First-principles data

compound & symmetry & case & theory & remark & result & experiment \\
\hline
tetragonal BiOCl & P4/nmm & sheet, 2 layers & PBE+D3(BJ) & - & calculated direct gap E$_g$,dir 3.206 eV & bulk BiOCl (P4/nmm): smallest direct gap = 3.5 eV (298 K, optical absorption) \\
zinc monoselenide & - & (110) face, d$_{slab}$ = 8.0 Å & DFT (PBEsol) & - & IP 5.70 eV & ionisation energy = 6.82 eV ((110) face, photothreshold) \\
VNi3Te8 & C2/m & - & HSE06 hybrid DFT & - & magnetic moment 0.20 μB per atom & - \\
lutetium orthoaluminate & No. 161 & - & DFT (PBE) & - & mass per unit volume 7.987 g/cm3; average nearest-neighbour interatomic distance 1.957 angstrom; unit cell dimension a 5.267 angstrom; c-axis length 12.98 angstrom; mean interatomic distance between lutetium and its 6 nearest neighbouring atoms 2.303 angstrom & LuAlO3 (Pnma): density = 8.4 g/cm³ (298 K, Ce-activated) \\
Mg$_3$Cd & No. 221 & (111) face, d$_{slab}$ = 7.5 Å & DFT (PBE) & - & calculated energy gap 0.00 eV & - \\
Ge2Hf3SiN8 & Pm & - & LAK & doubtful & harmonic mean of the directional hole effective masses 1.527 m_0 & - \\
Ge3Si2C & P3m1 & Sb substituting for Si (next to 4 Ge), 1 in 8 & PBE+D3(BJ) & - & density of electronic states g(E) within roughly 0.4 eV on either side of the Fermi level 0.140 states/eV per atom & - \\
Ge$_2$Si & No. 156 & (11$\bar{2}$0) face, 5.9 Å thick hydrogen-passivated film & DFT (PBE) & - & electron affinity 3.16 eV & - \\
W2S3Te & P3m1 & - & rev-vdW-DF2 & - & calculated maximum gap around the Fermi energy 0.499 eV; calculated occupied-unoccupied gap 0.499 eV & - \\
WSTe & P63mc & sheet, 2 layers & PBE+D3(BJ) & doubtful & electron affinity 3.02 eV & - \\
As$_4$Se$_3$S$_3$ & - & two-dimensional (2D) nanosheet & HSE06@PBE & doubtful & IP 5.80 eV & - \\
Sc2GaAlN4 & Cm & - & vdW-DF-cx & - & harmonic mean of the directional hole effective masses 0.426 m_0 & - \\
SrCaNi$_4$As$_4$ & No. 12 & - & DFT (PBEsol) & - & shortest interatomic distance 2.325 angstrom & - \\
BaSrTi2O6 & R3m & Sn substituting for Ti (site 1 of 2), 1 in 6 & DFT (PBEsol) & - & unit cell dimension a 5.611 angstrom; c-axis length 13.77 angstrom; mean distance between the dopant and its 6 nearest neighbours 2.052 angstrom; ΔV$_{atom}$/V$_{atom}$ 1.354 % & - \\
In$_4$Ga$_2$AsP$_5$ & No. 8 & - & rSCAN & doubtful: it includes the strain energy of another functional's geometry & heat of formation -0.41 eV per atom & - \\
LiLa$_4$AuO$_8$ & No. 65 & neutral v$_{\mathrm{La}}$ defect (site 2 of 2), supercell size: 28 atoms & DFT (PBEsol) & - & avg. 1NN radial relaxation around the defect (+ outward, − inward) 0.121 angstrom; maximum change in position of a host atom 0.280 angstrom & - \\